Q: What does optB88-vdW//rev-vdW-DF2 give for the reaction Ru(C2H5)Cp(CO)2* → Ru(cyclo[CCHCHCHCH])(C2H5)(CO)2* + H* on Ru(10-15) precovered with 8.9 NH per nm² (cell cross-section 1.69 nm^2) (remark: the same calculation in rev-vdW-DF2 missed its lab check on clean surfaces' barriers)?
A: The E_TS − E_IS, with the adsorbed reactant as initial state is 1.15 eV and the apparent activation barrier, referenced to the gas-phase reactant is -0.40 eV.

Q: What does rev-vdW-DF2 give for decomposition of adsorbed CCHCHCHCHC to adsorbed CHCHCHC and adsorbed CHC on the Mo(110) surface (remark: this method missed its lab check)?
A: The E_TS − E_IS, with the adsorbed reactant as initial state is 0.53 eV.